4H-SiC, boron-on-carbon substitution next to a phosphorus-on-silicon substitution (B_C–P_Si), 4H polytype, charge +1, spin 1/2, on the quasi-cubic site of C and the quasi-cubic site of Si, about C1 symmetry, nucleus: Si with 3 C at 1.88 to 1.90 Å and 1 B at 1.95 Å, 1.95 Å from the atom with the most spin by PBEsol on HSE06 geometries (remark: the isotropic part lacks core polarization) → isotropic ²⁹Si hyperfine coupling a 11.4 MHz, axial ²⁹Si hyperfine coupling b (A∥ = a + 2b) 0.34 MHz
Si, indium at a substitutional site next to platinum at a substitutional site (In_Si–Pt_Si), charge 0, spin 1/2, about Cs symmetry, nucleus: Si with 4 Si at 2.34 to 2.36 Å, 6.13 Å from the atom with the most spin, mean of 2 alike by DD-PBE0 on HSE06 geometries (remark: the isotropic part lacks core polarization) → isotropic ²⁹Si hyperfine coupling a -20.0 MHz, axial ²⁹Si hyperfine coupling b (A∥ = a + 2b) -4.65 MHz
β-Si3N4 (P63/m), Hg on Si's site, charge -1, spin 1/2, about Cs symmetry, nucleus: Si with 4 N at 1.69 to 1.73 Å, 1.69 Å from the atom with the most spin by HSE06 (remark: the isotropic part lacks core polarization) → isotropic ²⁹Si hyperfine coupling a 11.4 MHz, axial ²⁹Si hyperfine coupling b (A∥ = a + 2b) -2.26 MHz